First-principles data

Compound & Case & Method & Remark & Result \\
\hline
bare W(110) surface & reaction [C4H9S]* + AlCl3 → Cl* + [C4H9S]AlCl2* at a full inhibitor layer of butanethiol (bound by BuSH → C4H9S* + ½ H2; 6.1 per nm²), 1.48 nm² supercell, gas pressure 10 Pa & transition-state theory on optB88-vdW//r2SCAN+rVV10 & not checked against measurements; from a constrained structure, not a true saddle; other bonds change too; the top may be a constrained point on the way into the layer; with estimated vibrations & log10(r_net / s⁻¹) per site at 150 °C, competing reactions neglected -29.7; log10(r_net / s⁻¹) per site at 250 °C, competing reactions neglected -23.9; log10(r_net / s⁻¹) per site at 350 °C, competing reactions neglected -19.9 \\
TiN (100), bare & reaction ZnEt2 → ZnEt* + Et* (ZnEt2 = diethylzinc) at a full inhibitor layer of butanethiol (bound by BuSH → C4H9S* + ½ H2; 5.6 per nm²), less one molecule per cell,, 1.78 nm² supercell, gas pressure 10 Pa & transition-state theory on r2SCAN+rVV10 & not checked against measurements; from a constrained structure, not a true saddle; other bonds change too; the inhibitors move aside, over an unknown barrier; the product can fall back, so it assumes a further step that takes 1 s; the reference layer relaxed to a lower form; the top may be a constrained point on the way into the layer; with estimated vibrations & log10(r_net / s⁻¹) per site at 150 °C, competing reactions neglected -9.4; log10(r_net / s⁻¹) per site at 250 °C, competing reactions neglected -10.2; log10(r_net / s⁻¹) per site at 350 °C, competing reactions neglected -10.7 \\
bare Cu(111) & reaction TiBr4 → TiBr3* + Br* at a full inhibitor layer of butanethiol (bound by BuSH → C4H9S* + ½ H2; 6.1 per nm²), 1.48 nm² cell, gas at 10 Pa & transition-state theory on optB88-vdW//r2SCAN+rVV10 & not checked against measurements; a product has no bond to the surface, and might desorb; an inhibitor lifts off the surface, over an unknown barrier; from a constrained structure, not a true saddle; includes a rearrangement of the surface; the inhibitors move aside, over an unknown barrier; the top may be a constrained point on the way into the layer; with estimated vibrations & log10(r_net / s⁻¹) per site at 250 °C, competing reactions neglected -19.0; log10(r_net / s⁻¹) per site at 400 °C, competing reactions neglected -15.0; log10(r_net / s⁻¹) per site at 550 °C, competing reactions neglected -12.4 \\
SiOCH model surface of methylated a-SiO2 (2.8 Si-CH3/nm², 1.4 OH/nm²) & reaction O-H* + Ru(EtCp)(dmpd) → O-Ru(dmpd)* + EtCpH (Ru(EtCp)(dmpd) = (2,4-dimethylpentadienyl)(ethylcyclopentadienyl)ruthenium), 1.45 nm² supercell, gas pressure 10 Pa & transition-state theory on rev-vdW-DF2//r2SCAN+rVV10 & this method missed its lab check on sticking probabilities; one patch of a glass that a learned potential made; the slab may have a lower form & log10(r_net / s⁻¹) per site at 150 °C, competing reactions neglected -17.2; log10(r_net / s⁻¹) per site at 250 °C, competing reactions neglected -13.2; log10(r_net / s⁻¹) per site at 350 °C, competing reactions neglected -10.4; log10(r_net / s⁻¹) per site at 450 °C, competing reactions neglected -8.6 \\
a-HfO2 with an OH site density of 6.7 sites/nm² & reaction C2H5S2* + H* → ethanedithiol at a full inhibitor layer of 1,2-ethanedithiol (bound by ethanedithiol + OH* → C2H5S2* + H2O; 3.3 per nm²), simulation cell cross-section 1.19 nm² & transition-state theory on HSE06-D3(BJ)//r2SCAN+rVV10 & r2SCAN+rVV10 missed its lab check on layers' densities and losses; one patch of a glass that a learned potential made; the loss may only thin the layer & log10(r_net / s⁻¹) per site at 150 °C, competing reactions neglected -5.0; log10(r_net / s⁻¹) per site at 250 °C, competing reactions neglected -0.5; log10(r_net / s⁻¹) per site at 350 °C, competing reactions neglected 2.4; log10(r_net / s⁻¹) per site at 450 °C, competing reactions neglected 4.6 \\
bare Ru(0001) surface & reaction Ru(tmm)(CO)3 → Ru(tmm)(CO)2* + CO* (Ru(tmm)(CO)3 = tricarbonyl(trimethylenemethane)ruthenium) at a full inhibitor layer of pinacolborane (bound by HBpin → BC6H12O2* + ½ H2; 2.5 per nm²), less one molecule per cell,, 1.57 nm² supercell, gas pressure 10 Pa & transition-state theory on optB88-vdW//r2SCAN+rVV10 & not checked against measurements; from a constrained structure, not a true saddle; the product can fall back, so it assumes a further step that takes 1 s; with estimated vibrations & log10(r_net / s⁻¹) per site at 150 °C, competing reactions neglected 2.7; log10(r_net / s⁻¹) per site at 250 °C, competing reactions neglected 2.2; log10(r_net / s⁻¹) per site at 350 °C, competing reactions neglected 1.8 \\
model ruthenium native oxide, disordered RuO2 on Ru(0001), OH density 3.8 per nm² & reaction C4H9S* → C4H9* + S* at a full inhibitor layer of butanethiol (bound by BuSH + OH* → C4H9S* + H2O; 3.8 per nm²), simulation cell cross-section 1.57 nm² & transition-state theory on r2SCAN+rVV10 & this method missed its lab check on layers' densities and losses; a structure isn't fully relaxed; its electronic state is in doubt; one patch of a glass that a learned potential made; the loss may only thin the layer; the product can fall back, so it assumes a further step that takes 1 s; the products may lie far above their lowest places; with estimated vibrations & log10(r_net / s⁻¹) per site at 150 °C, competing reactions neglected -15.8; log10(r_net / s⁻¹) per site at 250 °C, competing reactions neglected -12.8; log10(r_net / s⁻¹) per site at 350 °C, competing reactions neglected -10.8; log10(r_net / s⁻¹) per site at 450 °C, competing reactions neglected -9.3 \\